Simulation summary

We ran GGA-PBEsol on RhAsTe [#31] (remark: without LO-TO splitting) and found that its highest Γ-point phonon frequency is 258 cm^-1.
When RbCsI2O6 [Pm] is calculated with SevenNet-0 (machine-learned potential), the bulk modulus B is 18 GPa.
When SnGeSe4 [#12] (-0.75% biaxial strain in the (100) plane) is calculated with LDA, the volume is 23.0 Å³/atom.
We ran HSE on wurtzite MgTe [#186] and found that its calculated band gap is 3.31 eV. Experiment gives MgTe (P63mc) a band gap of 3.49 eV (β, wurtzite, direct).
We ran HSE on Ca2SeF2 [#139] and found that its calculated direct band gap is 4.127 eV and its harmonic average of the effective mass of holes over crystal directions is 0.659 m_e.
We ran HSE on HfZnNiAl [P63mc] and found that its calculated band gap is 0.00 eV.
When BeZnSe2 [#160] (+2% uniaxial strain along [0001]) is calculated with HSE06+BSE, the index of refraction n at a wavelength of 589 nm accounting for electron-hole attraction is 2.742.
We ran GGA-PBEsol on Mn3FeAu2C2 [#6] and found that its DOS near E_F (about ±0.4 eV) is 0.659 states/eV per atom, its DOS spin polarization near E_F is -20.05 %, its Voigt–Reuss–Hill shear modulus is 78.26 GPa, its aggregate Young's modulus Y (VRH) is 206.0 GPa, its ω_max(Γ) of the simulation cell is 679.5 cm^-1 and its largest local magnetic moment (spin contribution) is 2.297 μ_B.
When MgGa2Se4 [#111] is calculated with GGA-PBEsol, the lowest zone-center optical phonon frequency (negative if imaginary) is 74.34 cm^-1.
We ran r2SCAN+SOC on AuGeAs2 [#12] and found that its DOS near E_F (about ±0.2 eV) is 0.310 states/eV per atom and its average band velocity magnitude at E_F is 9.105 10⁵ m/s.
We ran LDA on AuSiP2 [P-4m2] (remark: without LO-TO splitting) and found that its highest Γ-point phonon frequency is 497 cm^-1.
When Ca2SrHf2O7 [#139] is calculated with GGA-PBEsol (remark: without LO-TO splitting), the highest Γ-point phonon frequency is 755 cm^-1.
We ran optB88-vdW on Sn2Si2Ge [#160] and found that its volume is 27.4 Å³/atom.
We ran PET-MAD-S 1.6 (machine-learned potential) on ZrGeO4 [#141] (-0.5% biaxial strain in the (001) plane) and found that its average lattice thermal conductivity at 300 K is 16.30 W/(m·K), its κ_L perpendicular to c at 300 K is 14.87 W/(m·K), its lattice thermal conductivity κ_L along c at 300 K is 19.15 W/(m·K) and its direction-averaged lattice contribution to the thermal conductivity at 300 K with every element isotopically pure is 16.62 W/(m·K).
When PbSn4Te5 [#166] is calculated with MACE-MPA-0 (machine-learned potential), the C44 is 32.56 GPa, the ν_H is 0.270, the speed of sound (longitudinal, polycrystalline) is 3.136 km/s, the polycrystalline transverse sound velocity is 1.761 km/s and the Θ_D (elastic) is 181.4 K.
When MnCo3Ni [#8] is calculated with MEAM (force field), the volume is 11.2 Å³/atom.
When InAl3P4 [#25] is calculated with r²SCAN, the volume is 21.7 Å³/atom.
We ran GGA-PBEsol on Rb2CrBr4 [#139] and found that its formation energy per atom is -1.40 eV per atom.
When Nb4MoN5 [#38] is calculated with GGA-PBEsol, the DOS near E_F (about ±0.2 eV) is 0.271 states/eV per atom, the Voigt–Reuss–Hill shear modulus is 231.1 GPa, the aggregate Young's modulus Y (VRH) is 567.4 GPa, the ν_H is 0.228, the speed of sound (longitudinal, polycrystalline) is 8.776 km/s and the polycrystalline transverse sound velocity is 5.211 km/s.
When Hf4SnPN2 [P-6m2] is calculated with r2SCAN+SOC, the formation energy per atom is -1.32 eV per atom.
We ran r²SCAN on L12 Ni3In (-1.2% uniaxial strain along [001]) and found that its volume is 12.6 Å³/atom.
When Cs2AcLaS3O [#6] is calculated with BLYP (remark: doubtful), the electron effective mass is 0.47 m_e.
When zincblende AlP [#216] (-3% biaxial strain in the (111) plane) is calculated with GGA-PBEsol, the direction-averaged n(0) is 2.885 and the n_e − n_o is 0.044. As measured, unstrained AlP (zincblende, F-43m) has a refractive index of 3 (300 K).
When V6B3C [#38] is calculated with MS-B86bl, the calculated band gap is 0.00 eV.
When Li2InI3 [P-4m2] (at 4 GPa) is calculated with LDA (remark: without LO-TO splitting), the highest Γ-point phonon frequency is 452 cm^-1.
We ran r2SCAN+rVV10 on Cd2Zn3O5 [#119] (remark: doubtful: it includes the strain energy of another functional's geometry) and found that its formation energy per atom is -1.45 eV per atom.
When CaFeOS [#4] (-1.2% biaxial strain in the (100) plane) is calculated with r²SCAN, the magnetization M is 0.00 μ_B/atom.
We ran r²SCAN on Sr2Cu2NiO2Se2 [#139] (remark: without LO-TO splitting) and found that its highest Γ-point phonon frequency is 518 cm^-1.
When YHfB4 [#191] (1 + 1 superlattice) is calculated with r²SCAN, the density ρ is 7.876 g/cm^3, the average distance from each atom to its closest neighbor is 2.103 angstrom, the a is 3.200 angstrom, the cell parameter along the c axis is 7.387 angstrom, the mean separation ⟨d⟩ between yttrium and its 12 closest neighbors is 2.710 angstrom and the mean separation ⟨d⟩ between hafnium and its 12 closest neighbors is 2.518 angstrom.
We ran DSH on In2S3 [#109] and found that its calculated band gap is 3.76 eV. In experiments on In2S3 (β, I41/amd), the band gap is 2.1 eV (indirect).
We ran GGA-PBEsol on Sr2PdH4 [I4/mmm] and found that its Θ_D (elastic) is 300.9 K.
We ran r2SCAN+rVV10 on BiSb3Te6 [#160] and found that its volume is 33.3 Å³/atom.